Computed values

* wurtzite-phase Al₀.₈₆Sc₀.₁₄N (0001) layer between two grounded N-terminated NbN (111) contacts, 8-cation-layer film, minority cations ordered in zigzag chains, rocksalt NbN electrodes strained to the film lattice, monodomain: LDA on r²SCAN+rVV10 geometries (remark: the same calculation in r2SCAN+rVV10 missed its lab check; an electrode reconstructed; an interface reacted; includes any change in the interface's bonding) change in the electron barrier on polarization switching (pointing away from the electrode minus toward it) 0.56 eV